[vdW-DF-C09] NaCl-type CuO: compression modulus = 203 GPa